{"formula": "Ba₂PbZr₃O₉", "sg": "C2", "xc": "hybrid DFT (HSE06)", "average bond length from Pb to its 5 closest atoms [Å]": 2.595, "average bond length from Ba to its 5 closest atoms [Å]": 2.886}